DFT results

Crystal; Space group; Method; Result
C10H8CdCl2I2N2; P21/c; r2SCAN+rVV10 shifted to the HSE06 gap; "refractive index at 589 nm (at 28° from a) 1.74; refractive index at 589 nm (along b) 1.95; refractive index at 589 nm (at 26° from c) 2.03"
Ce3Rb2S6; #12; r2SCAN+rVV10; volume 31 Å³ per atom